Calculated properties

crystal	symmetry	system	theory	remark	result
2-atom Ru cluster on CH₃-terminated Si(111), with one CH₃ per top-layer Si atom	-	putative global minimum, unreacted with the surface	HSE06+D3(BJ)//r2SCAN+rVV10	the same calculation in r2SCAN+rVV10 missed its lab check; an atom lies within the surface; the lowest form lies wholly beneath the top layer; the flat form isn't level	binding energy per atom against free atoms (positive if bound) 4.81 eV
a-In-Ga-O (cation ratio In:Ga = 2:1)	-	O atom (bonded to 2 In and 2 Ga; 3.44 Å from the defect) at an O vacancy (charge 0; the missing O was bonded to 2 In and 2 Ga; nearest metals In at 1.7 Å, Ga at 1.7 Å, In at 2.1 Å, Ga at 2.9 Å and Ga at 3.6 Å)	r²SCAN	such values missed their lab check; a learned potential made the glass; includes a lasting rearrangement of the glass	quadrupole coupling C_Q of ¹⁷O -3.44 MHz; field-gradient asymmetry η 0.37
the aqueous cleavage of the Si-Si bond of Si(OH)3-Si(SiH3)3 (a cluster model of silicon) by HF2⁻	-	3 further explicit waters, etchant at 1 mol/L, associative path	ωB97M-V/C-PCM//B3LYP-D4	this method missed its lab check	Gibbs energy of the reactant complex relative to the separated reactants (25 °C) 7.1 kJ/mol; Gibbs energy of the first transition state relative to the separated reactants (Si-F forms, 25 °C) 49.0 kJ/mol; Gibbs energy of the first intermediate relative to the separated reactants (adduct, 25 °C) 23.8 kJ/mol; Gibbs energy of the second transition state relative to the separated reactants (Si-Si breaks, 25 °C) 33.0 kJ/mol; Gibbs energy of the second intermediate relative to the separated reactants (with the bond broken and a new group on the center, 25 °C) -2.9 kJ/mol; Gibbs energy of the third transition state relative to the separated reactants (3 H transfers, 25 °C) 15.0 kJ/mol
nickel monosilicide	#62	randomly distributed substitutional Sn on Si sites, 24% of Si sites, equivalent to 12.0 per 100 total lattice sites, no thermal vibrations, isotropic average	PBEsol + Kubo-Greenwood	-	residual resistivity 28.4 μΩ cm; residual resistivity per defect concentration 2.4 μΩ cm per % of sites
a-In-Zn-O (cation ratio In:Zn = 1:5)	-	O atom (bonded to 1 In and 3 Zn; 2.87 Å from the defect) at two interstitial H from a split H2 (charge 0; as one H on metal and a hydroxyl; the metals nearest to either H are Zn at 1.7 Å, Zn at 1.7 Å, Zn at 2.3 Å, Zn at 2.4 Å and Zn at 2.6 Å)	r²SCAN	not checked against measurements; a learned potential made the glass; with the core hole its sign may differ	initial-state O 1s binding-energy shift (relative to its element's mean in the defect-free film) 0.74 eV; initial-state O 1s binding-energy shift (relative to the same atom without the defect) 0.28 eV
a CuInP2S6-type monolayer of AgBiP2S6	-	relaxed from a polar start, dipole pointing up	r2SCAN+rVV10	not checked against measurements; it has no polar well	thickness between its outer atomic planes 3.44 Å; electrostatic potential step (vacuum above minus below) 0.021 V
aluminum antimonide	#216	Zn_Al at the Al core of the 30° Shockley partial dislocation, Burgers vector 1/6⟨112⟩, line along ⟨110⟩, glide plane (111), core structure: glide set, with its core atoms paired along the line, one defect per 17.5 Å of line	r²SCAN	-	distance from Zn to its nearest atom (at the core, charge -1) 2.66 Å; Löwdin charge of Zn (at the core, charge -1) 1.16 e; distance of its best site from the core's centre (charge -1) 3.8 Å; excess Voronoi volume of its best site in the clean core (charge -1) 4.5 %
dissociation of adsorbed HCOOH into adsorbed COOH and H on Ru(101̄5) with 1.8 preadsorbed Cp ligands per nm²	-	cell cross-section 1.69 nm^2	harmonic transition-state theory on RPBE//rev-vdW-DF2	no saddle, as the path falls straight to the products	log10 of the forward rate constant in s⁻¹ (200 °C) 13.0; log10 of the forward rate constant in s⁻¹ (300 °C) 13.1; log10 of the forward rate constant in s⁻¹ (400 °C) 13.1; log10 of the backward rate constant in s⁻¹ (300 °C, per site at unit coverages) 6.4